Calculated properties

r2SCAN+rVV10 run on bare Mo(110), reaction MoOCl4 → MoOCl3* + Cl* at a full inhibitor layer of aniline (bound by aniline → C6H6N* + ½ H2; 2.6 per nm²), 1.54 nm² cell (remark: the inhibitors move aside, over an unknown barrier) finished: QTAIM charge of the reacting Cl atom at the transition state = -0.64 e